DFT results

Formula	Symmetry	Theory	Result
cubic Mg1 Sn1 Zn4	F-43m, #216	r²SCAN	NN Zn–Zn separation 2.62 Å; minimum Mg–Zn interatomic distance 3.10 Å; minimum Zn–Sn interatomic distance 3.10 Å
tetragonal Al1 Sc2 Zr1	I4/mmm, #139	r²SCAN	NN Sc–Sc separation 3.03 Å; minimum Zr–Al interatomic distance 3.03 Å
orthorhombic Ca1 O10 P2 Ti2	Fdd2, #43	r²SCAN	minimum P–O interatomic distance 1.53 Å; minimum Ti–O interatomic distance 1.70 Å; minimum Ca–O interatomic distance 2.38 Å
monoclinic Ag2 Au1	Cm, #8	r²SCAN	minimum Ag–Au interatomic distance 2.88 Å; NN Ag–Ag separation 2.89 Å; NN Au–Au separation 2.89 Å